Calculated properties

The initial uptake of dicarbonyl(cyclopentadienyl)(ethyl)ruthenium with no inhibitor on TiN(111) having a complete layer of O at the next N positions with H on one O in three, as against amorphous SiO₂ with 4.1 OH/nm² (precursor at 10 Pa) was studied in transition-state theory on r2SCAN+rVV10 (no better than guessing on published processes) (remark: this method missed its lab check on sticking probabilities; first steps on ideal surfaces, not a film's selectivity; one patch of a glass that a learned potential made; the slab has a lower form; this approach missed its lab check on selectivity; uptake on SiO2 is rough; uptake on oxidised TiN is rough), where its decades of uptake selectivity, oxidised TiN over SiO₂, at 150 °C equals -9.4, its decades of uptake selectivity, oxidised TiN over SiO₂, at 250 °C equals -7.9 and its decades of uptake selectivity, oxidised TiN over SiO₂, at 350 °C equals -6.9. orthorhombic Ru₂Si [Pnma] (averaged over orientations, single crystal with fully diffuse surfaces) was studied in r2SCAN+SOC + a Boltzmann size-effect model (remark: not checked against measurements; its bulk resistivity comes from a calculation that missed its lab check), where its ρ_film (5 nm, 295 K) equals 63.3 uOhm cm, its ρ_film (10 nm, 295 K) equals 55.4 uOhm cm, its ρ_film (20 nm, 295 K) equals 51.6 uOhm cm and its ρ_film (50 nm, 295 K) equals 49.5 uOhm cm. Within r2SCAN+rVV10, a freestanding (010)-oriented monoclinic Hf₀.₅Zr₀.₅O₂ (P21/c) thin film with a thickness of 6 cation layers (Hf and Zr in alternate planes, at -3% biaxial strain, bare) (remark: this method missed its lab check) is found to have a percent change in the distance between cation planes 1 and 2 with respect to the bulk (counting from the side with the higher vacuum level) of -7.3 %, a percent change in the distance between cation planes 2 and 3 with respect to the bulk (counting from the side with the higher vacuum level) of 2.1 %, a percent change in the distance between cation planes 3 and 4 with respect to the bulk (counting from the side with the higher vacuum level) of -0.5 %, a percent change in the distance between cation planes 4 and 5 with respect to the bulk (counting from the side with the higher vacuum level) of 2.0 % and a percent change in the distance between cation planes 5 and 6 with respect to the bulk (counting from the side with the higher vacuum level) of -7.0 %. Within HSE06, gallium-site strontium in zinc-blende GaAs (with the pure elements as reservoirs) (remark: not checked against measurements) is found to have a midgap formation energy of 1.36 eV, an equilibrium charge state for a mid-gap Fermi level of -1 e, a formation energy E_f of the defect with charge 0 for a Fermi level at the top of the valence band of 1.52 eV and a formation energy E_f of the defect with charge -1 for a Fermi level at the top of the valence band of 2.04 eV. the aqueous cleavage of the Ga-N bond of Ga(OH)2(H2O)-NH2 (a cluster model of GaN) by acid hydrolysis with H3O⁺ (3 further explicit waters, etchant at 1 mol/L, hydrolysis) was studied in PBE0-D3(BJ)/SMD//B3LYP-D4 (remark: this method missed its lab check; includes the metal's uptake of water; the metal may hold too few waters), where its G(reactant complex) − G(separated reactants) at 25 °C equals -7.6 kJ/mol, its Gibbs energy of the transition state relative to the separated reactants (Ga-N breaks and H transfer, 25 °C) equals 38.5 kJ/mol and its Gibbs free energy of the product complex relative to the separated reactants at 25 °C equals -11.8 kJ/mol. Within HSE06, hafnium-site magnesium in monoclinic HfO₂ [P2₁/c] (net spin 1 μB at charge -1 and 0 μB at charge -2) (remark: one charge is never the lowest (negative U)) is found to have a configuration-coordinate difference ΔQ between the q = -1 and q = -2 equilibrium geometries of 3.12 amu^½ Å and a maximum atomic displacement between charge states -1 and -2 of 0.17 angstrom. Within r2SCAN+rVV10, the Zr-on-Hf substitutional defect at a head-to-tail 90° domain wall parallel to (011) in polar o-phase (Pca21) HfO₂ (a twin that exchanges b and c, by the operation (a,c,b), charge 0, defect at (0.5, 0.5, 0) of the non-polar parent's cell, one defect per 74 Å² of wall) (remark: not checked against measurements) is found to have an E_b to the domain wall (positive if attractive) of 0.055 eV and a magnitude of ΔE between the domains on either side of the wall of 0.001 eV. gaseous NbO(OH) (name: hydroxooxoniobium) was studied in r2SCAN-D4//ωB97X-D3(BJ) (remark: the singlet is spin-contaminated, so the true gap is probably about twice this), where its singlet–triplet electronic energy gap (E_S − E_T) equals 0.18 eV.